Calculated properties

Task: estimate the HSE06 result for a Ga_In center (4-fold site) in orthorhombic indium dibromide (InBr₂) in Pnna (1/16 substitution) (remark: doubtful: it includes the strain energy of another functional's geometry).
Answer: ΔE_sub -0.15 eV

Q: What does r2SCAN give for a Hf_Zr center in orthorhombic PdSiZr in Pnma (1/8 substitution)?
A: The ΔE_sub is 0.20 eV.

Task: estimate the r2SCAN result for a Te_Se center (next to 2 Ba, 1 Ca and 3 Sr) in monoclinic BaCaSe₄Sr₂ in P2/m (1/16 substitution).
Answer: ΔE_sub 0.90 eV

Task: estimate the SevenNet-0 (machine-learned potential) result for a N_C center (site 3 of 3) in rhombohedral C₅Hf₄Nb in R3̄m (1/20 substitution).
Answer: ΔE_sub -1.53 eV

Q: What does revTPSS give for a Zr_Pb center in tetragonal lead diselenide (PbSe₂) in I4/mcm (1/8 substitution) (remark: doubtful: it includes the strain energy of another functional's geometry)?
A: The ΔE_sub is -1.50 eV.

Task: estimate the DD-r²SCANH result for a Se_O center in tetragonal scandium oxyfluoride (ScOF) in P4₁2₁2 (1/16 substitution).
Answer: theoretical largest eigenvalue gap in the neighborhood of the Fermi level 6.157 eV and theoretical energy gap between occupied and unoccupied states 6.157 eV

Q: What does r2SCAN give for an As_Se center (next to 3 Cu and 1 Hf) in triclinic Cu₂HfSe₂Te in P1̄ (1/8 substitution)?
A: The unit cell dimension a is 3.912 Å, the b-axis length is 7.190 Å, the c lattice constant is 10.13 Å, the ⟨dNN⟩ (dopant site, 4-fold coordination) is 2.442 Å and the change in average atomic volume is -0.804 %.

Q: What does PBEsol give for orthorhombic AlAu₂Ga₃Ti₂ in Fmmm?
A: The average DOS within approximately ±0.4 eV of the Fermi level is 0.480 states/eV per atom and the mixing energy relative to TiAuAl₂ and TiAuGa₂ in the P4/mmm structure is 1.302 meV atom⁻¹.

Q: What does r2SCAN give for a Pt_Ni center in cubic F₆NaNiRb₂ in Fm3̄m (1/4 substitution) (remark: doubtful: two programs disagree under PBEsol)?
A: The unit cell dimension a is 8.417 Å and the change in average atomic volume is 1.759 %.

Task: estimate the LDA result for orthorhombic HgTe₂Zn in Pmn2₁ (remark: doubtful: it includes the strain energy of another functional's geometry).
Answer: ΔEf -0.24 eV per atom

Q: What does HSE06 give for a Te_Se center (site 1 of 2) in monoclinic SbSc₅Se₄ in C2/m (1/12 substitution)?
A: The ΔE_sub is 0.93 eV.

Q: What does EAM (force field) give for CoPdNi2 in I-4m2?
A: The C44 is 86.38 GPa, the Poisson's ratio (Hill) is 0.341, the longitudinal sound velocity vl (polycrystalline) is 4.937 km/s, the polycrystalline transverse sound velocity is 2.423 km/s and the Debye temperature from elastic constants is 352.8 K.